First-principles data

Zr2CoSi2(010) surface (space group C2/m), t_film = 7.7 Å by vdW-DF3-opt2 -> density of states within about 0.2 eV of the Fermi level 0.974 states/eV per atom
Sr2SnSb2(100) surface (space group P4/mbm), t_film = 16.4 Å by HSEsol+SOC (remark: doubtful) -> density of states within about 0.2 eV of the Fermi level 0.224 states/eV per atom
Sc3Rh2 (space group P-3m1), (0001) surface, 11.0 Å film by DFT-LDA (remark: doubtful) -> density of states within about 0.2 eV of the Fermi level 0.803 states/eV per atom
CoNi2Cu(100) surface (space group I4/mmm), t_film = 5.2 Å by WC -> density of states within about 0.2 eV of the Fermi level 1.317 states/eV per atom, spin polarisation near the Fermi level -75.93 %, largest spin moment on one atom 1.930 μB
SrCa3Zn(010) surface (space group Cm), t_film = 6.2 Å by DFT (PBEsol) -> density of states within about 0.2 eV of the Fermi level 1.346 states/eV per atom
Ta5W2 (space group R-3m), (0001) surface, 13.0 Å film by HSE06 hybrid DFT -> density of states within about 0.2 eV of the Fermi level 0.898 states/eV per atom
Au2Ag6Sb (space group Immm) by r2SCAN meta-GGA -> density of states within about 0.2 eV of the Fermi level 0.239 states/eV per atom
Ti4SnTe8 (space group F-43m), (001) surface, 16.9 Å film by DFT (PBEsol) -> density of states within about 0.2 eV of the Fermi level 0.573 states/eV per atom, spin polarisation near the Fermi level 32.64 %, largest spin moment on one atom 0.491 μB
ZrNbSe4 (space group P2/m), ultrathin sheet, 1 monolayer by DFT-LDA -> density of states within about 0.2 eV of the Fermi level 0.462 states/eV per atom
Ta5Mo3 (space group P4/mmm), (110) surface, 11.4 Å film by HSE06 hybrid DFT -> density of states within about 0.2 eV of the Fermi level 0.540 states/eV per atom
NiAu, (001) surface slab, thickness ~14 Å, Pd replacing the outermost Au atoms by r2SCAN meta-GGA -> density of states within about 0.2 eV of the Fermi level 0.634 states/eV per atom, spin polarisation near the Fermi level -47.47 %, largest spin moment on one atom 0.903 μB
Nb2W8Mo(100) surface (space group C2/m), t_film = 15.6 Å by r2SCAN+SOC -> density of states within about 0.2 eV of the Fermi level 0.567 states/eV per atom